First-principles data

PET-OMat-S (machine-learned potential) predicts that ordered BaEuIn0.5Ga1.5Al2 in No. 107 has a lowest zone-center optical phonon frequency (negative if imaginary) of 52.50 cm⁻¹.
HSE gives Na2PbGeCl6 in R3 a ΔH_f of -1.38 eV/atom.